Computed values

formula  space group  theory  heat of formation [eV/atom]
HfTi3Pd2  P4mm  SevenNet-l3i5 (machine-learned potential)  -0.49
Nb2VIr5  Amm2  DFT-PBEsol  -0.55